Q: What does PBE0-D3(BJ) give for the gas-phase reaction Hf(NEt2)(OMe)3 → Hf(NHEt)(OMe)3 + C2H4?
A: The imaginary frequency of the transition state (absolute value) is 912 cm-1, the r‡(C···H), breaking is 1.727 angstrom, the r‡(N···C), breaking is 1.545 angstrom and the N-H distance of the forming bond at the TS is 1.143 angstrom.